Calculations on a (100)-oriented orthorhombic PtZn$_3$ surface (Pmmn) (film 4.4 angstroms in thickness) with r2SCAN meta-GGA yield a density of states within about 0.2 eV of the Fermi level of 0.368 states/eV per atom. With DFT (PBEsol), we obtain for a (11$\bar{2}$0)-oriented trigonal PdAg$_5$Sn$_2$ surface (P3m1) (film 4.6 angstroms in thickness) a density of states within about 0.2 eV of the Fermi level of 0.370 states/eV per atom. Calculations on tetragonal Mg$_4$Ag$_5$Sn (P4/mmm) with r²SCAN+D3(BJ)-ATM yield a density of states within about 0.2 eV of the Fermi level of 0.258 states/eV per atom. With r²SCAN+rVV10, we obtain for a (100)-oriented tetragonal Ni$_7$GaAs$_2$ surface (I4/mmm) (film 5.4 angstroms in thickness) (remark: doubtful: the cells may differ in a second way, such as a distortion that only some of them made, so their differences needn't come from the stated change) a density of states within about 0.2 eV of the Fermi level of 0.708 states/eV per atom. With PBEsol+SOC, we obtain for a (10$\bar{1}$0)-oriented hexagonal SmAgPb surface (P6$_3$mc) (film 4.2 angstroms in thickness) (remark: doubtful) a density of states within about 0.2 eV of the Fermi level of 4.013 states/eV per atom. Calculations on a (010)-oriented orthorhombic Mo$_3$GeSi$_5$ surface (Imm2) (film 19.3 angstroms in thickness) with DFT (PBEsol) yield a density of states within about 0.2 eV of the Fermi level of 0.342 states/eV per atom. With r2SCAN meta-GGA, we obtain for a (100)-oriented tetragonal HfPd$_4$Au$_4$ surface (I4/mmm) (film 8.6 angstroms in thickness) a density of states within about 0.2 eV of the Fermi level of 0.346 states/eV per atom. Calculations on a (11$\bar{2}$0)-oriented rhombohedral Pt$_2$CuZn surface (R$\bar{3}$m) (film 5.5 angstroms in thickness) with r2SCAN meta-GGA yield a density of states within about 0.2 eV of the Fermi level of 0.535 states/eV per atom. Calculations on the (110) surface of Ni3AgAl4 (P4/mmm) (4.1 Å film) with DFT (PBEsol) (remark: doubtful) yield a density of states within about 0.2 eV of the Fermi level of 0.464 states/eV per atom. Calculations on the (0001) surface of Ni6ZnGa8 (R-3) (9.7 Å film) with r2SCAN meta-GGA yield a density of states within about 0.2 eV of the Fermi level of 0.299 states/eV per atom. Calculations on a (311)-oriented gamma′-TiCo$_3$ surface (film 5.3 angstroms in thickness) with r²SCAN+rVV10 (remark: doubtful) yield a density of states within about 0.2 eV of the Fermi level of 0.714 states/eV per atom, a spin polarisation near the Fermi level of -45.31 % and a largest spin moment on one atom of 1.881 μB. With DFT-LDA, we obtain for NbSiSb (P4/nmm) a density of states within about 0.2 eV of the Fermi level of 0.188 states/eV per atom.